Relaxed structures from a DFT study of these cases:
- F on N's site with added H near the interface of Al2O3 on GaN(0001)
- F on N's site near the interface of Al2O3 on GaN(0001)

They can include metastable forms and reference structures, such as a clean host or a free molecule. Learned potentials proposed many of the starting structures, and made any amorphous part.

A periodic cell (Al52FGa75H5N74O79, charge +1), relaxed in r2SCAN:
286
Lattice="11.4785 0 0 -0.4415 11.47 0 -0.3313 -0.3754 23.6772" pbc="T T T"
N 7.857 5.491 0.029
N 0.795 10.085 0.036
N 8.735 2.449 0.107
N 2.523 3.998 0.078
N 10.952 4.777 0.119
N 6.96 8.55 0.149
N 6.536 0.163 0.234
N 0.334 1.678 0.188
N 4.75 6.259 0.157
N 1.683 7.055 0.247
N 3.903 9.359 0.188
N 10.044 7.828 0.285
N 9.154 10.884 0.284
Ga 5.159 1.478 0.671
Ga 2.156 2.185 0.698
Ga 7.351 3.731 0.671
Ga 4.314 4.461 0.743
Ga 10.471 2.998 0.763
Ga 1.222 5.235 0.798
Ga 9.572 5.998 0.795
Ga 6.553 6.744 0.769
Ga 3.481 7.564 0.813
Ga 0.341 8.35 0.829
Ga 5.666 9.819 0.832
Ga 2.544 10.619 0.75
Ga 10.965 11.328 0.802
Ga 8.296 0.723 0.851
Ga 8.683 9.077 0.885
N 5.181 1.429 2.663
N 2.109 2.183 2.667
N 10.495 2.954 2.714
N 7.392 3.717 2.672
N 4.308 4.479 2.707
N 1.223 5.248 2.739
N 9.604 6.006 2.745
N 6.525 6.776 2.732
N 2.537 10.604 2.716
N 10.95 11.356 2.745
N 8.282 0.676 2.779
N 3.434 7.549 2.752
N 0.35 8.316 2.763
N 8.719 9.077 2.809
N 5.642 9.84 2.77
Ga 3.429 0.919 3.339
Ga 5.637 3.202 3.328
Ga 2.549 3.958 3.343
Ga 6.502 0.171 3.368
Ga 0.349 1.681 3.351
Ga 8.719 2.469 3.365
Ga 10.93 4.734 3.368
Ga 7.835 5.486 3.357
Ga 4.757 6.261 3.357
Ga 1.669 7.03 3.384
Ga 10.057 7.79 3.389
Ga 6.953 8.555 3.408
Ga 3.864 9.338 3.38
Ga 0.791 10.091 3.408
Ga 9.173 10.869 3.399
N 6.508 0.159 5.321
N 3.42 0.908 5.303
N 0.341 1.666 5.312
N 8.726 2.445 5.325
N 5.638 3.201 5.294
N 2.544 3.951 5.3
N 10.92 4.724 5.318
N 7.839 5.498 5.314
N 4.749 6.273 5.319
N 1.657 7.014 5.33
N 10.063 7.789 5.345
N 3.859 9.326 5.341
N 6.963 8.569 5.357
N 0.778 10.071 5.358
N 9.174 10.859 5.352
Ga 5.179 1.426 5.946
Ga 7.399 3.718 5.948
Ga 4.311 4.477 5.914
Ga 1.212 5.222 5.939
Ga 6.522 6.776 5.948
Ga 8.276 0.657 5.962
Ga 2.099 2.175 5.957
Ga 10.497 2.937 5.956
Ga 9.604 6.006 5.957
Ga 3.407 7.535 5.967
Ga 0.349 8.279 6.006
Ga 8.745 9.067 5.98
Ga 5.628 9.849 5.963
Ga 2.536 10.605 5.974
Ga 10.942 11.357 5.985
N 8.272 0.64 7.925
N 5.165 1.428 7.903
N 2.093 2.161 7.925
N 10.498 2.913 7.917
N 7.404 3.72 7.908
N 4.314 4.491 7.869
N 1.19 5.172 7.873
N 9.598 6.008 7.915
N 6.532 6.795 7.904
N 3.388 7.533 7.936
N 8.763 9.062 7.941
N 5.624 9.863 7.923
N 2.522 10.603 7.935
N -0.525 11.335 7.945
N 0.364 8.248 7.974
Ga 8.727 2.425 8.527
Ga 5.626 3.21 8.502
Ga 2.561 3.949 8.498
Ga 10.888 4.71 8.533
Ga 7.841 5.51 8.547
Ga 4.757 6.282 8.467
Ga 6.973 8.596 8.516
Ga 3.849 9.335 8.517
Ga 6.494 0.189 8.574
Ga 3.416 0.906 8.578
Ga 0.335 1.64 8.59
Ga 10.076 7.766 8.6
Ga 0.779 10.035 8.603
Ga 9.183 10.857 8.573
Ga 1.637 6.907 8.684
N 5.622 3.244 10.445
N 4.792 6.317 10.421
N 8.739 2.443 10.469
N 2.595 3.988 10.464
N 10.859 4.736 10.511
N 7.822 5.521 10.522
N 6.973 8.653 10.46
N 3.865 9.408 10.48
N 9.198 10.882 10.527
N 6.46 0.273 10.553
N 3.383 0.927 10.553
N 0.328 1.639 10.588
N 10.067 7.755 10.581
N 0.781 10.036 10.578
Ga 1.226 5.34 10.82
Ga 7.398 3.704 11.024
Ga 4.355 4.545 11.049
Ga 2.089 2.244 11.136
Ga 10.479 2.941 11.109
Ga 6.553 6.847 11.094
Ga 3.661 7.648 11.054
Ga 8.736 9.12 11.114
Ga 5.655 9.94 11.079
Ga 8.277 0.681 11.184
Ga 5.092 1.548 11.211
Ga 2.518 10.62 11.205
Ga -0.094 -0.154 11.279
Ga 9.552 5.993 11.281
Ga 0.151 8.445 11.459
F 1.917 7.673 11.777
H 8.341 0.616 12.718
O 1.083 5.116 12.722
O 4.917 4.856 12.837
O 7.348 3.324 12.857
O 6.623 7.361 12.864
O 9.047 8.995 12.945
O 5.355 9.922 12.9
O 4.623 2.129 13.024
O 1.838 2.5 12.96
O 3.975 7.475 12.99
O 10.427 3.015 13.05
O 9.061 6.118 13.146
O -0.234 10.686 13.066
O 2.583 10.772 13.101
O 0.066 7.888 13.292
H 3.21 7.916 13.395
Al 5.695 3.399 13.696
Al 0.558 3.632 13.726
Al 8.191 7.656 13.698
Al 8.789 2.895 13.852
Al 0.805 6.391 13.904
Al 5.436 8.339 13.902
Al 4.184 10.805 13.96
Al 4.096 5.785 14.129
Al 10.534 9.238 14.14
Al 2.984 2.452 14.34
Al 1.141 11.175 14.298
O 2.427 6.293 14.715
O 8.649 1.348 14.751
O -0.269 5.216 14.804
O 4.091 3.969 14.938
Al 9.345 5.719 14.94
O 6.989 8.603 14.9
O 5.547 0.454 14.952
O 4.265 9.347 14.988
O 0.419 0.83 15.111
O 5.125 6.805 15.117
O 9.597 7.639 15.128
O 3.074 0.809 15.154
O 6.569 3 15.233
O 8.95 4.001 15.163
O 9.443 10.278 15.248
O 1.46 3.173 15.264
O 0.719 9.684 15.25
Al 10.157 0.539 15.369
Al 7.019 1.174 15.568
O 7.545 5.933 15.667
Al 7.979 9.635 15.986
Al 6.532 7.296 16.203
Al 7.45 4.216 16.292
Al 4.498 0.865 16.456
Al 2.402 6.55 16.491
O 7.242 11.091 16.549
Al 0.697 2.033 16.562
Al -0.124 5.097 16.617
Al 4.348 4.062 16.724
Al 4.081 9.168 16.703
O 10.374 1.499 16.81
O 0.719 6.581 16.837
O 2.585 8.256 16.845
O 9.746 5.809 16.931
Al 0.967 9.121 16.896
Al 9.624 7.596 17.059
O 7.969 8.265 17.127
O 6.145 1.439 17.175
O 3.837 2.436 17.181
O 5.929 4.571 17.384
O 3.208 5.281 17.402
O 5.334 8.063 17.374
O 10.75 8.925 17.429
O 3.976 10.786 17.433
O 0.091 3.593 17.464
O 8.509 3.815 17.757
Al 9.558 2.453 18.006
Al 7.139 0.374 18.067
O 1.567 1.409 18.056
O 1.548 9.874 18.471
O 8.503 1.184 18.728
Al 9.066 5.347 18.692
Al 3.292 2.332 18.884
O 9.696 7.198 18.975
Al 5.065 7.688 19.093
Al 10.286 9.354 19.11
Al 1.548 0.01 19.186
Al 5.888 4.645 19.227
O 5.906 10.803 19.242
O 2.149 3.688 19.319
O -0.62 11.065 19.282
Al 0.328 3.488 19.358
O 10.722 4.963 19.413
Al 2.917 5.339 19.378
O 4.638 6.02 19.428
O 1.662 6.659 19.44
O 3.738 8.836 19.401
O 8.689 10.137 19.357
Al 4.09 10.677 19.362
O 10.577 2.217 19.465
O 3.401 0.63 19.57
O 4.8 3.262 19.636
Al 1.933 8.464 19.646
Al 9.867 0.525 19.679
O 7.545 5.204 19.701
Al -0.203 6.672 19.81
O 6.503 8.105 19.941
Al 7.118 9.699 19.867
O 0.101 8.513 20.064
O 1.582 -0.267 21.124
O 6.731 2.085 21.323
O 0.543 3.631 21.29
O 3.034 5.141 21.297
O 3.968 10.632 21.315
O 9.328 0.64 21.406
Al 5.231 2.927 21.54
O 5.8 4.767 21.499
O 10.773 6.313 21.542
O 2.034 8.661 21.462
O 3.409 2.289 21.562
O 8.965 3.853 21.573
Al 7.605 5.131 21.648
O 7.242 9.769 21.637
Al 3.16 0.468 21.686
O 8.019 6.923 21.722
O 4.822 7.649 21.728
O 10.028 9.271 21.737
Al 0.475 9.606 21.769
Al 8.34 2.135 21.899
Al 2.236 3.641 21.868
Al 10.611 4.511 21.916
Al 6.631 8.075 21.891
Al 4.474 5.897 21.973
Al 3.658 9.012 22.013
Al 9.628 7.528 22.138
Al 8.766 10.486 22.143
H -0.019 1.276 22.844
H 6.243 -0.245 22.89
H 1.349 6.704 22.904
N 5.262 2.858 23.642
N 3.09 0.502 23.654

A periodic cell (Al52FGa75H5N74O79, charge +1), relaxed in r2SCAN:
286
Lattice="11.4785 0 0 -0.4415 11.47 0 -0.3313 -0.3754 23.6772" pbc="T T T"
N 7.842 5.485 0.031
N 0.785 10.077 0.04
N 8.726 2.442 0.11
N 2.518 4.003 0.058
N 10.938 4.774 0.109
N 6.945 8.543 0.148
N 6.523 0.157 0.23
N 0.323 1.675 0.183
N 4.731 6.255 0.165
N 3.885 9.35 0.179
N 1.667 7.053 0.251
N 10.027 7.823 0.304
N 9.141 10.88 0.291
Ga 5.144 1.472 0.664
Ga 2.144 2.19 0.684
Ga 7.341 3.726 0.671
Ga 4.299 4.458 0.743
Ga 2.532 10.616 0.744
Ga 10.463 2.997 0.759
Ga 1.209 5.231 0.789
Ga 9.559 5.99 0.796
Ga 6.539 6.738 0.77
Ga 3.462 7.561 0.819
Ga 0.327 8.346 0.837
Ga 5.647 9.813 0.824
Ga 10.955 11.325 0.8
Ga 8.283 0.718 0.853
Ga 8.664 9.074 0.891
N 5.168 1.428 2.657
N 2.096 2.185 2.657
N 10.485 2.953 2.71
N 7.379 3.716 2.67
N 4.295 4.478 2.705
N 1.209 5.245 2.734
N 9.59 6.002 2.747
N 6.511 6.774 2.733
N 2.525 10.603 2.71
N 10.94 11.356 2.742
N 8.27 0.674 2.78
N 3.419 7.547 2.755
N 0.337 8.315 2.77
N 8.704 9.075 2.813
N 5.628 9.836 2.764
Ga 3.414 0.919 3.331
Ga 0.339 1.681 3.347
Ga 5.623 3.202 3.324
Ga 2.537 3.957 3.339
Ga 6.488 0.168 3.362
Ga 8.708 2.47 3.359
Ga 10.917 4.732 3.367
Ga 7.821 5.486 3.359
Ga 4.744 6.26 3.359
Ga 1.655 7.026 3.386
Ga 10.042 7.787 3.389
Ga 6.939 8.552 3.409
Ga 3.85 9.337 3.378
Ga 0.781 10.092 3.405
Ga 9.165 10.866 3.397
N 6.497 0.159 5.316
N 3.405 0.909 5.296
N 0.33 1.667 5.309
N 8.716 2.451 5.317
N 5.625 3.209 5.29
N 2.534 3.953 5.296
N 10.904 4.724 5.318
N 7.824 5.502 5.317
N 4.736 6.277 5.321
N 1.643 7.012 5.334
N 10.047 7.787 5.345
N 3.844 9.325 5.337
N 9.171 10.855 5.348
N 6.952 8.566 5.357
N 0.767 10.074 5.354
Ga 8.275 0.66 5.942
Ga 5.165 1.431 5.929
Ga 7.388 3.72 5.944
Ga 4.297 4.485 5.919
Ga 1.197 5.217 5.931
Ga 2.087 2.178 5.954
Ga 10.487 2.936 5.956
Ga 9.588 6.008 5.961
Ga 6.506 6.777 5.959
Ga 3.395 7.537 5.97
Ga 0.332 8.284 5.997
Ga 8.733 9.068 5.981
Ga 5.616 9.845 5.954
Ga 2.525 10.605 5.973
Ga 10.935 11.359 5.989
N 8.286 0.646 7.894
N 5.152 1.44 7.879
N 2.081 2.17 7.922
N 10.489 2.909 7.921
N 7.394 3.726 7.903
N 4.299 4.507 7.878
N 1.17 5.162 7.866
N 9.581 6.013 7.924
N 6.512 6.8 7.917
N 3.368 7.538 7.943
N 8.755 9.063 7.945
N 5.613 9.857 7.909
N 2.512 10.603 7.933
N 0.342 8.26 7.962
N -0.525 11.339 7.953
Ga 6.503 0.197 8.501
Ga 8.713 2.428 8.523
Ga 5.615 3.219 8.49
Ga 2.553 3.95 8.501
Ga 10.86 4.705 8.528
Ga 4.736 6.299 8.505
Ga 6.965 8.601 8.521
Ga 3.838 9.337 8.527
Ga 3.404 0.912 8.564
Ga 0.333 1.643 8.605
Ga 7.82 5.514 8.56
Ga 1.611 6.926 8.637
Ga 10.065 7.769 8.615
Ga 0.773 10.035 8.614
Ga 9.18 10.86 8.573
N 6.511 0.303 10.436
N 5.609 3.257 10.43
N 3.375 0.953 10.525
N 8.731 2.46 10.461
N 2.568 4.028 10.492
N 10.844 4.734 10.53
N 7.804 5.529 10.538
N 4.778 6.348 10.462
N 6.974 8.675 10.473
N 3.877 9.45 10.479
N 9.208 10.886 10.53
N 0.336 1.637 10.617
N 10.076 7.756 10.601
N 0.787 10.008 10.595
Ga 1.185 5.423 10.659
Ga 7.378 3.707 11.048
Ga 4.361 4.561 11.044
Ga 5.667 10.018 11.01
Ga 5.143 1.507 11.119
Ga 10.465 2.932 11.113
Ga 6.556 6.875 11.119
Ga 8.749 9.127 11.132
Ga 8.283 0.693 11.166
Ga 2.095 2.26 11.168
Ga 3.763 7.745 11.227
Ga 2.516 10.647 11.203
Ga -0.087 -0.174 11.294
Ga 9.534 5.998 11.291
Ga 0.206 8.388 11.481
F 1.971 7.548 11.75
H 8.308 0.624 12.699
O 1.111 5.113 12.733
H 2.059 4.932 12.819
O 5.402 10.251 12.831
O 7.293 3.3 12.861
O 4.842 4.732 12.902
O 6.653 7.419 12.899
O 4.859 1.726 12.958
O 1.852 2.57 13.022
O 4.211 7.649 13.002
O 9.047 8.999 12.971
O 10.369 2.982 13.056
O -0.261 10.692 13.095
O 2.539 10.856 13.069
O 9.05 6.102 13.154
O 0.092 7.857 13.318
Al 8.211 7.646 13.726
Al 5.607 3.194 13.751
Al 0.437 3.589 13.787
Al 5.456 8.726 13.755
Al 8.704 2.881 13.885
Al 4.294 6.121 13.875
Al 4.156 11.197 13.888
Al 10.537 9.233 14.148
Al 0.867 6.491 14.193
Al 1.141 11.123 14.31
Al 2.794 2.404 14.545
O 2.608 6.111 14.454
O -0.279 5.117 14.714
O 8.665 1.318 14.769
Al 9.379 5.697 14.939
O 6.912 8.616 14.927
O 4.347 9.574 14.935
O 4.145 3.49 14.97
O 5.575 0.546 15.099
O 9.576 7.618 15.117
O 3.091 0.737 15.152
O 0.443 0.799 15.177
O 6.669 2.977 15.234
O 8.943 4.011 15.17
O 0.708 9.63 15.234
O 1.344 3.171 15.339
O 9.438 10.263 15.297
Al 10.169 0.532 15.393
O 4.875 6.587 15.47
Al 7.069 1.201 15.664
O 7.542 5.964 15.723
Al 7.944 9.646 16.011
Al 2.872 6.563 16.188
O 0.966 6.655 16.18
Al 6.459 7.299 16.216
Al 7.447 4.228 16.297
Al 0.069 5.126 16.524
Al 4.544 0.902 16.551
Al 4.146 9.284 16.627
O 7.249 11.106 16.616
Al 0.646 2.036 16.662
Al 4.347 3.978 16.69
O 10.343 1.571 16.81
O 2.728 8.246 16.751
Al 1.038 8.946 16.819
O 9.94 5.82 16.9
Al 9.587 7.565 17.039
O 7.967 8.272 17.128
O 6.193 1.502 17.28
O 3.813 2.394 17.292
O 3.163 5.208 17.319
O 5.92 4.503 17.378
O 5.367 8.184 17.387
O 10.824 8.774 17.418
O 0.18 3.684 17.514
O 4.004 10.821 17.496
O 8.535 3.861 17.755
Al 9.514 2.461 18.05
Al 7.135 0.375 18.14
O 1.53 1.393 18.092
O 1.543 9.8 18.416
Al 9.076 5.339 18.721
O 8.51 1.181 18.782
Al 3.33 2.333 19.001
O 9.646 7.143 18.971
Al 10.319 9.352 19.047
Al 1.567 -0.042 19.147
Al 5.048 7.704 19.072
Al 5.877 4.638 19.208
O -0.612 11.051 19.219
Al 2.887 5.354 19.288
O 4.612 6.019 19.338
O 1.579 6.648 19.304
O 8.713 10.105 19.337
O 5.921 10.775 19.293
Al 0.336 3.495 19.379
O 2.164 3.687 19.363
O 3.717 8.819 19.445
Al 4.103 10.652 19.401
O 10.588 2.216 19.458
O 10.687 4.938 19.505
O 3.388 0.595 19.597
Al 1.906 8.444 19.63
Al 9.897 0.514 19.688
O 4.83 3.25 19.679
O 7.528 5.184 19.706
Al -0.256 6.669 19.837
O 6.491 8.072 19.941
Al 7.147 9.648 19.855
O 0.067 8.501 20.064
O 1.567 -0.315 21.104
O 6.728 2.066 21.34
O 0.534 3.617 21.301
O 3.005 5.189 21.264
O 3.954 10.613 21.336
O 9.346 0.626 21.41
O 3.39 2.285 21.531
O 5.777 4.779 21.51
O 2.006 8.607 21.454
Al 5.238 2.926 21.557
O 8.948 3.842 21.577
Al 7.586 5.122 21.65
O 10.771 6.329 21.572
O 7.259 9.738 21.625
Al 3.136 0.451 21.675
O 8.012 6.91 21.727
O 4.812 7.634 21.729
Al 2.234 3.664 21.838
O 10.026 9.261 21.766
Al 0.457 9.577 21.774
Al 8.34 2.122 21.905
Al 10.596 4.511 21.896
Al 6.619 8.059 21.89
Al 4.447 5.895 21.985
Al 3.633 8.983 22
Al 9.61 7.528 22.162
Al 8.765 10.474 22.152
H -0.035 1.275 22.839
H 6.229 -0.249 22.886
H 1.334 6.709 22.908
N 3.074 0.501 23.642
N 5.248 2.854 23.638

A periodic cell (Al52FGa75H5N74O79, charge +1), relaxed in r2SCAN:
286
Lattice="11.4785 0 0 -0.4415 11.47 0 -0.3313 -0.3754 23.6772" pbc="T T T"
N 7.848 5.488 0.033
N 0.792 10.083 0.048
N 8.728 2.446 0.111
N 2.519 4.002 0.06
N 10.944 4.777 0.122
N 6.525 0.161 0.234
N 0.325 1.678 0.188
N 4.74 6.26 0.167
N 6.951 8.551 0.152
N 3.892 9.354 0.184
N 1.671 7.054 0.251
N 10.033 7.828 0.3
N 9.147 10.889 0.29
Ga 5.146 1.475 0.668
Ga 2.147 2.191 0.69
Ga 7.343 3.73 0.674
Ga 4.303 4.46 0.742
Ga 10.464 2.998 0.766
Ga 1.217 5.232 0.795
Ga 9.563 5.996 0.8
Ga 6.545 6.744 0.774
Ga 3.467 7.564 0.819
Ga 0.332 8.349 0.838
Ga 5.652 9.817 0.832
Ga 2.537 10.617 0.753
Ga 10.96 11.328 0.807
Ga 8.284 0.721 0.854
Ga 8.672 9.081 0.889
N 5.165 1.428 2.661
N 2.094 2.184 2.662
N 10.48 2.952 2.715
N 7.375 3.717 2.672
N 4.292 4.478 2.705
N 1.208 5.245 2.738
N 9.586 6.003 2.75
N 6.508 6.775 2.735
N 2.524 10.601 2.718
N 10.937 11.354 2.748
N 8.265 0.674 2.781
N 3.417 7.546 2.756
N 0.334 8.313 2.771
N 8.701 9.076 2.813
N 5.625 9.836 2.771
Ga 3.412 0.917 3.336
Ga 5.619 3.201 3.327
Ga 2.534 3.956 3.344
Ga 6.484 0.167 3.367
Ga 0.335 1.68 3.35
Ga 8.702 2.469 3.363
Ga 10.915 4.732 3.369
Ga 7.816 5.486 3.362
Ga 4.74 6.26 3.362
Ga 1.653 7.026 3.388
Ga 10.039 7.788 3.392
Ga 6.935 8.552 3.414
Ga 3.848 9.333 3.385
Ga 0.777 10.089 3.41
Ga 9.158 10.867 3.399
N 6.486 0.153 5.322
N 3.397 0.902 5.3
N 0.32 1.662 5.31
N 8.702 2.445 5.321
N 5.615 3.204 5.292
N 2.524 3.949 5.301
N 10.895 4.721 5.317
N 7.81 5.498 5.32
N 4.724 6.273 5.324
N 1.633 7.01 5.334
N 10.036 7.785 5.347
N 3.836 9.317 5.345
N 9.155 10.852 5.35
N 6.938 8.563 5.364
N 0.758 10.067 5.358
Ga 5.156 1.427 5.934
Ga 7.376 3.716 5.949
Ga 4.289 4.481 5.922
Ga 1.188 5.218 5.937
Ga 8.259 0.655 5.952
Ga 2.077 2.171 5.953
Ga 10.475 2.933 5.952
Ga 9.576 6.003 5.957
Ga 6.493 6.773 5.965
Ga 3.381 7.529 5.981
Ga 0.323 8.275 6.004
Ga 8.718 9.064 5.983
Ga 5.603 9.842 5.969
Ga 2.516 10.597 5.975
Ga 10.922 11.352 5.983
N 8.259 0.637 7.908
N 5.138 1.434 7.885
N 2.067 2.156 7.92
N 10.47 2.902 7.911
N 7.378 3.717 7.909
N 4.289 4.5 7.878
N 1.157 5.163 7.869
N 9.561 6.003 7.916
N 6.491 6.793 7.927
N 8.728 9.058 7.945
N 5.59 9.854 7.93
N 2.499 10.588 7.935
N -0.548 11.326 7.944
N 3.343 7.523 7.951
N 0.324 8.246 7.969
Ga 6.476 0.194 8.531
Ga 8.699 2.42 8.525
Ga 5.598 3.212 8.498
Ga 2.536 3.946 8.489
Ga 10.851 4.701 8.523
Ga 4.713 6.291 8.515
Ga 6.942 8.593 8.531
Ga 3.815 9.313 8.541
Ga 3.393 0.895 8.557
Ga 0.309 1.632 8.583
Ga 7.805 5.506 8.56
Ga 10.037 7.76 8.597
Ga 0.754 10.027 8.599
Ga 9.159 10.851 8.575
Ga 1.587 6.905 8.688
N 5.593 3.249 10.441
N 6.461 0.303 10.484
N 3.365 0.914 10.521
N 8.711 2.439 10.465
N 2.569 3.99 10.458
N 10.815 4.716 10.497
N 7.784 5.519 10.543
N 4.748 6.336 10.478
N 6.941 8.663 10.487
N 3.845 9.405 10.501
N 9.179 10.873 10.531
N 0.303 1.618 10.582
N 10.03 7.744 10.577
N 0.768 10.004 10.581
Ga 1.182 5.339 10.776
Ga 7.367 3.693 11.042
Ga 5.628 10.002 11.027
Ga 2.073 2.226 11.098
Ga 10.449 2.924 11.099
Ga 4.332 4.545 11.053
Ga 6.528 6.855 11.12
Ga 8.717 9.117 11.134
Ga 8.257 0.679 11.181
Ga 5.085 1.528 11.159
Ga 2.498 10.618 11.206
Ga 9.523 5.98 11.279
Ga 3.728 7.708 11.272
Ga -0.554 11.289 11.288
Ga 0.179 8.366 11.387
F 1.946 7.519 11.84
H 8.285 0.591 12.714
O 1.02 5.065 12.674
O 5.334 10.199 12.848
O 1.849 2.444 12.929
O 7.318 3.283 12.862
O 4.93 4.79 12.882
O 6.593 7.384 12.917
O 4.652 1.978 12.986
O 10.406 2.99 13.05
O 8.988 8.993 12.973
O 4.114 7.6 13.091
O -0.293 10.697 13.091
O 2.522 10.797 13.08
O 9.06 6.111 13.158
O 0.024 7.87 13.234
Al 0.554 3.567 13.661
Al 8.173 7.628 13.734
Al 5.66 3.289 13.755
Al 0.766 6.386 13.801
Al 5.434 8.678 13.772
Al 8.759 2.911 13.88
Al 4.338 6.071 13.917
Al 4.097 11.063 13.992
Al 10.502 9.226 14.138
Al 3.016 2.344 14.295
Al 1.113 11.085 14.296
O 2.529 5.926 14.578
O 8.703 1.35 14.766
H 2.374 4.963 14.776
O -0.212 5.245 14.795
O 6.896 8.602 14.928
O 5.609 0.571 15.01
O 4.171 3.623 14.956
Al 9.419 5.736 14.954
O 4.372 9.546 14.988
O 3.179 0.708 15.111
O 9.555 7.658 15.121
O 0.504 0.814 15.161
O 6.683 3.008 15.239
O 1.517 3.202 15.192
O 8.968 4.052 15.158
O 0.684 9.576 15.212
O 9.441 10.299 15.278
Al 10.222 0.563 15.377
O 4.818 6.59 15.517
Al 7.097 1.21 15.622
O 7.519 5.984 15.698
Al 7.957 9.649 15.98
Al 6.459 7.311 16.247
Al 7.474 4.252 16.295
Al 2.87 6.607 16.356
Al 4.586 0.922 16.514
O 1.014 6.757 16.536
Al 0.753 2.11 16.577
Al 0.074 5.256 16.599
O 7.238 11.097 16.578
Al 4.39 3.997 16.701
O 2.776 8.308 16.738
Al 4.186 9.312 16.689
O 10.423 1.649 16.753
Al 1.007 8.807 16.792
O 9.897 5.856 16.899
Al 9.558 7.596 17.08
O 7.941 8.295 17.133
O 6.228 1.509 17.234
O 3.861 2.405 17.258
O 0.298 3.739 17.447
O 5.954 4.529 17.394
O 3.205 5.202 17.373
O 5.374 8.176 17.424
O 10.776 8.823 17.412
O 4.052 10.865 17.503
O 8.56 3.871 17.745
O 1.593 1.425 18.05
Al 9.543 2.466 18
Al 7.157 0.375 18.104
O 1.532 9.776 18.398
O 8.552 1.174 18.718
Al 9.088 5.347 18.725
Al 3.321 2.327 18.949
O 9.644 7.144 18.982
Al 10.36 9.407 19.042
Al 1.601 -0.037 19.095
Al 5.064 7.717 19.119
Al 5.891 4.642 19.227
O -0.582 11.104 19.198
Al 0.365 3.518 19.34
Al 2.913 5.349 19.345
O 5.957 10.8 19.292
O 10.609 2.251 19.414
O 2.184 3.683 19.381
O 10.734 4.963 19.436
O 4.634 6.032 19.376
O 1.624 6.66 19.371
O 3.736 8.853 19.448
O 8.749 10.13 19.358
Al 4.138 10.683 19.42
O 3.398 0.601 19.588
Al 1.919 8.464 19.638
Al 9.922 0.55 19.678
O 4.827 3.254 19.669
O 7.547 5.184 19.714
Al -0.238 6.683 19.833
Al 7.179 9.671 19.863
O 6.519 8.096 19.954
O 0.072 8.513 20.062
O 1.578 -0.307 21.099
O 6.74 2.079 21.33
O 0.538 3.632 21.291
O 3.027 5.176 21.285
O 3.975 10.634 21.345
O 9.364 0.652 21.398
O 3.404 2.282 21.549
O 5.792 4.779 21.506
O 2.018 8.63 21.461
Al 5.24 2.926 21.551
O 8.966 3.85 21.576
O 10.768 6.32 21.559
O 7.276 9.759 21.633
Al 3.137 0.458 21.682
Al 7.6 5.13 21.655
O 8.02 6.92 21.733
O 4.823 7.646 21.723
Al 2.238 3.654 21.838
O 10.044 9.274 21.774
Al 0.471 9.594 21.783
Al 8.347 2.135 21.907
Al 10.611 4.51 21.918
Al 6.635 8.076 21.896
Al 4.467 5.901 21.989
Al 3.646 9 22.007
Al 8.786 10.493 22.148
Al 9.622 7.536 22.155
H -0.032 1.278 22.844
H 6.23 -0.248 22.89
H 1.34 6.708 22.908
N 5.254 2.856 23.64
N 3.076 0.502 23.65
